Calculated properties

Compound & Symmetry & Functional & Remark & net magnetic moment μ [μB per atom] \\
\hline
Bi$_3$RhBa & I4mm & DFT (r2SCAN) & - & 0.00 \\
TaSnO$_3$F & Pna2$_1$ & DFT (r2SCAN) & - & 0.00 \\
vulcanite (copper(II) telluride) & - & DFT-PBEsol & - & 0.00 \\
silicon dioxide (SiO$_2$) & R$\bar{3}$ & DFT (r2SCAN) & - & 0.00 \\
CaLiSb & P6$_3$/mmc & DFT (r2SCAN) & - & 0.00 \\
CoThCaH$_5$ & I4mm & DFT (r2SCAN) & - & 0.00 \\
bismuth oxide fluoride (BiOF) & Pnma & r²SCAN+rVV10 & - & 0.00 \\
BeKB$_3$O$_6$ & R3 & DFT (r2SCAN) & - & 0.00 \\
lithium hexafluorophosphate (LiPF$_6$) & R$\bar{3}$ & r²SCAN+rVV10 & - & 0.00 \\
SnPbCa$_2$Se$_4$ & Cmmm & r²SCAN+rVV10 & - & 0.00 \\
CrAuTeSe & R3m & r²SCAN+rVV10 & - & 0.00 \\
SnPoF6 & Fm-3m & DFT (r2SCAN) & - & 0.00 \\
half-Heusler BiNiMg & - & r²SCAN+rVV10 & - & 0.00 \\
AlInSb$_2$ & P3m1 & r²SCAN+rVV10 & - & 0.00 \\
praseodymium(III) hydroxide (Pr(OH)$_3$) & P6$_3$/m & DFT (r2SCAN) & 4f moments left out & 0.00 \\
cubic potassium hexachlorotellurate(IV) & Fm$\bar{3}$m & r²SCAN+rVV10 & - & 0.00 \\
LuPtPb & F-43m & DFT (r2SCAN) & - & 0.00 \\
Y$_2$PBr$_2$ & P$\bar{3}$m1 & r²SCAN+rVV10 & - & 0.00 \\
langbeinite-type W$_3$Mg$_2$Cs$_2$O$_{12}$ & - & DFT (r2SCAN) & - & 0.00 \\
Al$_6$Au$_2$Pd & Immm & DFT (r2SCAN) & - & 0.00 \\
indium selenochloride (InSeCl) & Pmmn & r²SCAN+rVV10 & - & 0.00 \\
ThLa$_2$O$_4$Te & P4/nmm & DFT (r2SCAN) & - & 0.00 \\
MoTiB$_2$ & Amm2 & DFT-PBE & - & 0.00 \\
AgCs$_2$Br$_4$ & I4/mmm & vdW-DF3-opt2 & - & 0.00 \\
tin(II) sulfate (SnSO$_4$) & P2$_1$/m & r²SCAN+rVV10 & - & 0.00 \\
Pt$_8$La$_3$ & P$\bar{4}$m2 & DFT (r2SCAN) & - & 0.00 \\
GaInS$_2$ & R3m & DFT (r2SCAN) & - & 0.00 \\
Cu2S & P43212 & DFT (r2SCAN) & - & 0.00 \\
CaY2Te2Br4 & C2/m & r²SCAN+rVV10 & - & 0.00 \\
AlCo$_2$LiO$_4$ & Cmmm & r²SCAN+U & - & 0.00 \\
Ga$_3$Ni$_3$Si$_4$ & Im$\bar{3}$m & DFT (r2SCAN) & - & 0.00 \\
Ca$_2$Na$_2$NF$_3$ & R$\bar{3}$m & DFT (r2SCAN) & - & 0.00 \\